Mo2O6Rb (151) [Cmmm, orthorhombic] / r²SCAN / surface energy 0.5 J/m2
Hf2KN3 (101) [I4/mmm, tetragonal] / PBEsol (remark: may be polar) / surface energy 1.5 J/m2
Ac3O4 [P-31m], (0001) surface / r²SCAN / surface energy 0.5 J/m2
Co7GeSc4 (01-12) [P-3m1, trigonal] / r²SCAN / surface energy 1.8 J/m2
Al2GeMnN4 (010) [Pmn2_1, orthorhombic] / r²SCAN / surface energy 1.9 J/m2
K4Sb6Te6Ti9 (0001) [R-3m, rhombohedral] / r2SCAN+rVV10 / surface energy 0.3 J/m2
AgAlHg2Te4 (101) [I-42m, tetragonal] / r²SCAN (remark: perhaps lowered by a distortion) / surface energy 0.2 J/m2
CaZrO3 [R-3], (10-17) surface / r²SCAN / surface energy 1.1 J/m2
Li4N3Ta (010) [Ibca, orthorhombic] / r²SCAN / surface energy 1.1 J/m2
LiO6OsSr2 (101) [I4/m, tetragonal] / r²SCAN / surface energy 0.7 J/m2
Au2IrNa3Sn3 (10-10) [P-62m, hexagonal] / r²SCAN / surface energy 0.6 J/m2
Nd8O9Se3 (311) [C2/m, monoclinic] / r²SCAN / surface energy 0.7 J/m2